Compound & Space group & System & observed & Method & Remark & Result \\
\hline
Mg$_{4}$RhAu$_{2}$Ag & No. 166 & - & - & DFT (r2SCAN) & - & lattice constant a 4.543 Å; lattice constant c 22.49 Å \\
MgAu$_{2}$Ga & No. 194 & (10$\bar{1}$0) face, 3.8 Å film & - & hybrid DFT (HSE06) & doubtful: it includes the strain energy of another functional's geometry & surface energy 1.20 J/m2 \\
ZrSi2 & Cmcm & (100) surface, 5.5 Å film & ZrSi2 (Cmcm): work function = 3.95 eV & SCAN+rVV10 & - & work function 4.52 eV \\
FeCo$_{5}$Pd & No. 160 & (11$\bar{2}$0) face, 5.1 Å film & - & DFT (r2SCAN) & - & density of states within about 0.2 eV of the Fermi level 0.808 states/eV per atom; spin polarisation near the Fermi level -58.16 %; largest spin moment on one atom 3.101 μB \\
EuCu$_{2}$Si$_{2}$ & No. 139 & (100) face, 4.0 Å film & - & DFT (PBEsol) & - & density of states within about 0.2 eV of the Fermi level 1.375 states/eV per atom; spin polarisation near the Fermi level 56.21 %; largest spin moment on one atom 6.586 μB \\
MgZnSiO$_{4}$ & No. 26 & Li-for-Mg substitution, 1 in 4 & - & PET-OMat-S (machine-learned potential) & - & substitution energy 2.32 eV \\
GeSe & No. 166 & two-dimensional structure, 1 layer & - & TPSS & - & mean electron effective mass 0.31 m_e \\
Ga2In2B2AsSb5 & Pmm2 & - & - & DFT (r2SCAN) & - & density 5.780 g/cm³; mean distance to the nearest neighbour 2.424 Å; lattice constant a 4.130 Å; lattice constant b 12.42 Å; lattice constant c 6.017 Å; mean distance from B to its 4 nearest neighbours 2.363 Å \\